First-principles data

C8H17B10NO (P21)
functional: r2SCAN+rVV10
elastic constant C11: 18.7 GPa
elastic constant C12: 9.1 GPa
elastic constant C13: 4.9 GPa
elastic constant C22: 14.6 GPa
elastic constant C23: 9.9 GPa
elastic constant C33: 15.6 GPa

Ca2ScVO6 (P21/c)
functional: DFT (r2SCAN)
elastic constant C44: 109 GPa
elastic constant C55: 93.7 GPa
elastic constant C66: 101 GPa
elastic constant C15: 0.2 GPa
elastic constant C25: 7.2 GPa
elastic constant C35: -10.7 GPa

EuIr2Si2 (I4/mmm)
functional: DFT (r2SCAN)
elastic constant C11: 304 GPa
elastic constant C12: 116 GPa
elastic constant C13: 71.7 GPa
elastic constant C33: 207 GPa
elastic constant C44: 105 GPa
elastic constant C66: 144 GPa

Co2AuZn3 (Cmmm)
functional: DFT (r2SCAN)
elastic constant C11: 189 GPa
elastic constant C12: 116 GPa
elastic constant C13: 132 GPa
elastic constant C22: 192 GPa
elastic constant C23: 118 GPa
elastic constant C33: 180 GPa

Ni2VS4 (Imma)
functional: DFT (r2SCAN)
elastic constant C44: 49.3 GPa
elastic constant C55: 42.3 GPa
elastic constant C66: 39.1 GPa

Mg3PdAg2 (P4/mmm)
functional: DFT (r2SCAN)
elastic constant C11: 103 GPa
elastic constant C12: 69.0 GPa
elastic constant C13: 67.5 GPa
elastic constant C33: 95.8 GPa
elastic constant C44: 56.2 GPa
elastic constant C66: 51.7 GPa

SrZnSbF (P4/nmm)
functional: DFT (r2SCAN)
elastic constant C11: 114 GPa
elastic constant C12: 18.8 GPa
elastic constant C13: 34.4 GPa
elastic constant C33: 65.3 GPa
elastic constant C44: 10.9 GPa
elastic constant C66: 16.1 GPa

YCo2SiC (Cmcm)
functional: DFT (r2SCAN)
elastic constant C11: 298 GPa
elastic constant C12: 112 GPa
elastic constant C13: 120 GPa
elastic constant C22: 367 GPa
elastic constant C23: 75.9 GPa
elastic constant C33: 338 GPa

Cu3NiS4 (I-42m)
functional: DFT (r2SCAN)
elastic constant C11: 107 GPa
elastic constant C12: 79.9 GPa
elastic constant C13: 80.6 GPa
elastic constant C33: 101 GPa
elastic constant C44: 28.4 GPa
elastic constant C66: 26.2 GPa

half-Heusler HoPtSb
functional: DFT (r2SCAN)
elastic constant C11: 182 GPa
elastic constant C12: 76.4 GPa
elastic constant C44: 56.6 GPa

Y2Ir4Ge3Si (P-4m2)
functional: DFT (r2SCAN)
elastic constant C11: 242 GPa
elastic constant C12: 146 GPa
elastic constant C13: 143 GPa
elastic constant C33: 268 GPa
elastic constant C44: 55.9 GPa
elastic constant C66: 52.7 GPa

Ca2H3Br (P-3m1)
functional: DFT (r2SCAN)
elastic constant C11: 88.6 GPa
elastic constant C12: 35.0 GPa
elastic constant C13: 17.1 GPa
elastic constant C33: 88.9 GPa
elastic constant C44: 29.9 GPa
elastic constant C14: 8.1 GPa

scheelite-type HoCrO4
functional: r2SCAN+U
elastic constant C16: -30.4 GPa

C17H16N2 (P-1)
functional: r2SCAN+rVV10
elastic constant C24: -1.7 GPa
elastic constant C25: 2.5 GPa
elastic constant C26: -0.1 GPa
elastic constant C34: 0.9 GPa
elastic constant C35: -3.8 GPa
elastic constant C36: 0.0 GPa

Mg2TeSe (R-3m)
functional: DFT (r2SCAN)
elastic constant C11: 109 GPa
elastic constant C12: 31.7 GPa
elastic constant C13: 30.2 GPa
elastic constant C33: 110 GPa
elastic constant C44: 37.7 GPa
elastic constant C14: -2.7 GPa

K2ZnCr2O8·2H2O (C2/c)
functional: DFT (r2SCAN)
elastic constant C46: -7.0 GPa